Simulation summary

clinoenstatite-type magnesium metagermanate(001), 10.3 Å thick layer by vdW-DF (remark: doubtful: it includes the strain energy of another functional's geometry) → γ_surf 1.31 J m⁻²
Cd9ZnHg2S12 (Cm) by r²SCAN → average volume per atom 25.0 Å^3/atom
KCdCl3 (Pnma), (010) surface, 8.1 Å film by PBE → calculated bandgap 3.66 eV
Fe3Ni2(110) (C2/m, No. 12), 3.7 Å thick layer by PBEsol → avg. NN distance r_NN 2.302 Å, film thickness t from the outermost nuclear positions 2.450 Å, shortest nearest-neighbor distance 2.290 Å
Nb3WTe6S2, sheet by r²SCAN → electron work function 5.15 eV
tantalum(V) oxide (Pmmn, No. 59), N_O defect (site 3 of 3), doped with 10% nitrogen by rSCAN → calculated energy gap between occupied and unoccupied states 0.597 eV
Ba2TaSnO6 (P4/mmm, No. 123) by AM05 → density of states within about 0.4 eV of the Fermi energy 0.089 states/eV per atom
Pt3NiSi4 (Cmc21, No. 36) by PET-OMat-S (machine-learned potential) → average volume per atom 14.6 Å^3/atom